Simulation summary

At the HSE06 level, tetragonal W₂LaSiGeC (P4mm) shows an electronic density of states near the Fermi level (within about 0.2 eV) of 0.273 states/eV per atom, an isotropic shear modulus μ (Hill approximation) of 123.0 GPa, a polycrystalline Young's modulus (Hill) of 303.0 GPa, an elastic tensor component C11 of 439.9 GPa, an elastic tensor component C12 of 84.98 GPa and an elastic tensor component C13 of 91.22 GPa. At the MACE-MPA-0 (machine-learned potential) level, tetragonal Fe₂CrTiTa₄ (P4/mmm) shows a lowest q = 0 optical phonon frequency ν_opt (minus sign if imaginary) of 61.12 cm⁻¹. At the MACE-MPA-0 (machine-learned potential) level, tetragonal Cd₂Pb₃S₅ (I4/mmm) shows a V/N of 24.9 Å³/atom. At the GW (G0W0@r2SCAN) level, monoclinic gold trichloride (P2₁/c) shows a computed minimum direct band gap of 3.275 eV. According to HSE06, tetragonal CuPtZr₄ (I422) (ε_biax = +2% in the (100) plane, all other strains zero) has an electronic density of states near the Fermi level (within about 0.2 eV) of 0.674 states/eV per atom. At the r2SCAN level, tetragonal RuV₂ (I4/mmm) shows a lattice parameter along the a axis of 2.962 Å, a c-axis length of 9.024 Å, a crystal density of 8.513 g/cm^3 and an average nearest-neighbor distance of 2.568 Å. At the TM level, hexagonal Pd₅Co (P-62m) (magnetic ordering: UUD) shows an electronic density of states near the Fermi level (within about 0.4 eV) of 1.339 states/eV per atom, a spin polarization ratio near the Fermi energy of -14.31 %, a largest local spin magnetic moment μ_spin of 2.254 μB and an energy relative to the state initialized with parallel spins of 55.05 meV per Co atom. According to PET-OMAD-S (machine-learned potential), monoclinic Al₂PtTa₄Nb (Pm) has a formation enthalpy of -0.28 eV atom⁻¹.